Calculated properties

Boltzmann equation in r2SCAN, with Si's mass set to 72.6 gives Li4Ca2MgSi2N6 [C2/m] (temperature: 300, mass of: Si, mass: 72.6) an orientation-averaged phonon thermal conductivity at 300 K from the Boltzmann transport equation using r²SCAN and a modified mass for one element of 8.24 W/m-K, a lattice thermal conductivity along the most conductive direction at 300 K (BTE, r2SCAN, atomic mass of one element changed) of 11.21 W/m-K, a lowest directional κL at 300 K (r2SCAN, phonon BTE, mass of one element altered) of 5.93 W/m-K, a κ_lat anisotropy ratio (max/min) at 300 K from the r2SCAN phonon BTE with mass substitution on a single element of 1.89, an orientationally averaged lattice thermal conductivity κl at 300 K with monoisotopic elements and mass substitution on one species (Peierls–Boltzmann equation, r2SCAN) of 8.36 W/m-K and a mean fractional linewidth ⟨Γ/ω⟩ at T = 300 K from the phonon BTE (r2SCAN, one element assigned a different mass) of 2.20 %.